Computed values

crystal & space group & theory & remark & result \\
\hline
CdBaPF & P4/nmm, tetragonal & full matrix elements in PBEsol, on HSE06's bands & - & μ$_n$ computed using full matrix elements 92 cm² V⁻¹ s⁻¹ \\
ferroelectric NbLiO$_3$ & - & full matrix elements in PBEsol, on HSE06's bands & - & μ$_n$ computed using full matrix elements 6 cm² V⁻¹ s⁻¹ \\
AlGaAg$_2$S$_4$ & I$\bar{4}$, tetragonal & full matrix elements in PBEsol, on HSE06's bands & - & μ$_n$ computed using full matrix elements 360 cm² V⁻¹ s⁻¹ \\
HgCs$_2$GeTe$_4$ & I$\bar{4}$2m, tetragonal & full matrix elements in PBEsol, on HSE06's bands & - & μ$_n$ computed using full matrix elements 84 cm² V⁻¹ s⁻¹ \\
CaCuSF & P4/nmm & full matrix elements in PBEsol, on HSE06's bands & - & μ$_n$ computed using full matrix elements 84 cm² V⁻¹ s⁻¹ \\
chalcopyrite ZnGeP$_2$ & - & full matrix elements in PBEsol, on HSE06's bands & - & μ$_n$ computed using full matrix elements 390 cm² V⁻¹ s⁻¹ \\
LiNbO3-type SnZnO$_3$ & - & full matrix elements in PBEsol, on HSE06's bands & - & μ$_n$ computed using full matrix elements 250 cm² V⁻¹ s⁻¹ \\
SnCa$_6$O$_8$ & Fm$\bar{3}$m, cubic & full matrix elements in PBEsol, on HSE06's bands & - & μ$_n$ computed using full matrix elements 120 cm² V⁻¹ s⁻¹ \\
SnCa$_3$Te$_4$ & P4/mmm, tetragonal & full matrix elements in PBEsol, on HSE06's bands & - & μ$_n$ computed using full matrix elements 160 cm² V⁻¹ s⁻¹; hole mobility μ$_h$ (full matrix elements) 250 cm² V⁻¹ s⁻¹ \\
Ag$_2$S$_3$ & Fdd2, orthorhombic & full matrix elements in PBEsol, on HSE06's bands & - & μ$_n$ computed using full matrix elements 24 cm² V⁻¹ s⁻¹ \\
TiCu$_2$Ag$_2$S$_4$ & I$\bar{4}$2m, tetragonal & full matrix elements in PBEsol, on HSE06's bands & - & μ$_n$ computed using full matrix elements 49 cm² V⁻¹ s⁻¹ \\
Cu$_2$BaO$_2$ & I4$_1$/amd, tetragonal & full matrix elements in PBEsol, on HSE06's bands & - & μ$_n$ computed using full matrix elements 59 cm² V⁻¹ s⁻¹; hole mobility μ$_h$ (full matrix elements) 6 cm² V⁻¹ s⁻¹ \\
defect chalcopyrite Ga$_2$CdTe$_4$ & - & full matrix elements in PBEsol, on HSE06's bands & not converged & μ$_n$ computed using full matrix elements 940 cm² V⁻¹ s⁻¹ \\
Zn$_2$TeSe & P$\bar{4}$m2, tetragonal & full matrix elements in PBEsol, on HSE06's bands & - & μ$_n$ computed using full matrix elements 920 cm² V⁻¹ s⁻¹ \\
Be$_2$Si$_2$Sb$_3$P & C2, monoclinic & full matrix elements in PBEsol, on HSE06's bands & - & μ$_n$ computed using full matrix elements 690 cm² V⁻¹ s⁻¹; hole mobility μ$_h$ (full matrix elements) 1600 cm² V⁻¹ s⁻¹ \\
Be$_2$Si$_2$As$_3$P & C2, monoclinic & full matrix elements in PBEsol, on HSE06's bands & - & μ$_n$ computed using full matrix elements 590 cm² V⁻¹ s⁻¹; hole mobility μ$_h$ (full matrix elements) 620 cm² V⁻¹ s⁻¹ \\
Zn$_3$MgSe$_4$ & I$\bar{4}$2m, tetragonal & full matrix elements in PBEsol, on HSE06's bands & - & μ$_n$ computed using full matrix elements 600 cm² V⁻¹ s⁻¹ \\